DFT results

indium zinc oxide (amorphous, 1 In per 3 Zn), O atom (neighbours Zn at 2.06 Å (which has 3 O), In at 2.12 Å (5 O), In at 2.17 Å (5 O), In at 2.33 Å (6 O); 2.72 Å from the defect) at an O vacancy (charge 0; the missing O was bonded to 1 In and 3 Zn; nearest metals Zn at 1.6 Å, Zn at 1.8 Å, Zn at 1.8 Å, In at 2.6 Å and Zn at 3.1 Å) by HSE06 ΔSCF on r2SCAN geometries (remark: not checked against measurements; a learned potential made the glass) → O 1s XPS binding energy shift vs. the mean over O atoms in the defect-free film -0.12 eV
amorphous mixed oxide of indium, gallium and zinc in the atomic proportions 2:3:1, In atom (bonded to 5 O; to 6 O without the defect; 2.85 Å from the defect) at interstitial H (charge +1; as a hydroxyl; nearest metals Ga at 2.5 Å, In at 2.7 Å, In at 2.9 Å, Zn at 3.1 Å and Ga at 3.1 Å) by r²SCAN (remark: such values missed their lab check, which had only other elements; a learned potential made the glass) → C_Q(¹¹⁵In) 281 MHz, quadrupolar asymmetry parameter η_Q 0.45